Simulation summary

crystal & case & method & remark & thermodynamically stable charge state with the Fermi level at the Si valence band maximum [e] & charge state of lowest formation energy at the Si conduction band minimum [e] \\
\hline
Si(111)/SiO2 interface & Si dangling bond (backed by three Si, a centre of the Pb family) near the interface, distance from interface 1 into the Si: 1.1 Å & TASK & one site in one model; shallow levels aren't counted & 0.00 & -1 \\